PBEsol gives GaAl₂BaSi (I4mm) a calculated energy gap of 0.00 eV.
HSE12s gives La2Pd2PBiO2 (P4mm) (at 5 GPa) a calculated energy gap of 0.00 eV.
DD-PBE0 gives gahnite (Al₂ZnO₄) (ε = -2.25% along [111], all other strain components zero) a calculated energy gap of 7.45 eV.
TM predicts that WTiS₂Te₂ (P3m1) has a calculated energy gap of 0.00 eV.
HSE06 gives AlGa₂InSb₂As₂ (Cm) (uniaxial [001] strain of -3%) a calculated energy gap of 0.83 eV.
PBEsol predicts that IrRuLa₄ (Cmmm) has a calculated energy gap of 0.00 eV.
HSE06 predicts that Li₂GeSeTe (P2₁/m) has a calculated energy gap of 1.61 eV.
r2SCAN+D3(BJ) predicts that ScLu₃C₂F₄ (Cm) has a calculated energy gap of 1.22 eV.
MGGAC gives BaSr2In4O9 (R32) a calculated energy gap of 2.47 eV.
Hartree-Fock gives rhombohedral TiBaO₃ (R3m) (uniaxial [11-20] strain of +1.5%) a calculated energy gap of 12.59 eV. Experiment gives unstrained TiBaO3 (P4mm) a band gap of 3.4 eV.
r2SCAN+SOC predicts that In₃SbTe₂ (Immm) (external pressure of 1.5 GPa) has a calculated energy gap of 0.00 eV.
HSE06 gives HgCdMgS₃ (Cm) a calculated energy gap of 2.13 eV.
TASK predicts that Mg₅Se₃Te₂ (Imm2) has a calculated energy gap of 4.00 eV.
HSE06 predicts that Al₈CuTiW₂ (P312) has a calculated energy gap of 0.00 eV.
vdW-DF-cx predicts that Bi₄SnSe₇ (P-3m1) has a calculated energy gap of 0.19 eV.
DD-PBE0+SOC gives ScNaO₂ (P6₃/mmc) a calculated energy gap of 6.84 eV.
HSE06 gives scheelite WCaO₄ (ε = +3% along [001], all other strain components zero) a calculated energy gap of 5.85 eV.
r2SCANh predicts that chalcopyrite AlAgS₂ (I-42d) (external pressure of 1.5 GPa) has a calculated energy gap of 3.25 eV. Experiment gives AlAgS2 (chalcopyrite, I-42d) at ambient pressure a band gap of 3.13 eV.
PBEsol0 predicts that NbTlNa₂O₄ (I-42m) (biaxially strained by -1% in the (001) plane) has a calculated energy gap of 5.17 eV.
HISS predicts that In₂MgSe₄ (I-42m) ((110) plane strained biaxially by +1.6%, remaining dimensions unchanged) has a calculated energy gap of 2.35 eV.
mBJ predicts that AlGaN₂ (P-4m2) has a calculated energy gap of 3.83 eV.
HSE06 gives MoMgN₂ (P6₃/mmc) ((11-20) plane strained biaxially by +2.4%, remaining dimensions unchanged) a calculated energy gap of 1.25 eV.
WC predicts that TiK₂H₆ (P-62m) has a calculated energy gap of 2.94 eV.
r2SCAN gives Ta₂BaO₆ (P-31m) a calculated energy gap of 4.87 eV. As measured, Ta2BaO6 (orthorhombic) has a band gap of 4.1 eV.
r2SCAN predicts that NbZr₂C₂ (C2/c) (cell parameters taken from Ta₂NbC₂) has a calculated energy gap of 0.00 eV.
HSE06 gives SnIn (Pmmn) a calculated energy gap of 0.00 eV. In the lab, SnIn (phase not stated) shows a band gap of 0 eV (a metal, no gap).
HSE06 predicts that AlCdSiN₃ (P2₁) (biaxially strained by +3% in the (100) plane) has a calculated energy gap of 3.10 eV.
MS1 predicts that BaZn (P4/mmm) (on the lattice of BaMg) has a calculated energy gap of 0.00 eV.
r2SCAN+SOC gives SnIrCa (P4/nmm) (biaxially strained by +3% in the (001) plane) a calculated energy gap of 0.00 eV.
r2SCAN gives Cu2Ga2SeTe3 (C2) a calculated energy gap of 0.64 eV.
DD-r2SCANH+SOC gives CsRbInGaO4 (I-4) (at 9 GPa) a calculated energy gap of 5.64 eV.
DD-r2SCANH gives BiSBr (P21/m) (+1.6% biaxial strain in the (100) plane, other dimensions held) a calculated energy gap of 2.60 eV. In the lab, unstrained BiSBr (SbSI type, Pnma) shows a band gap of 1.88 eV.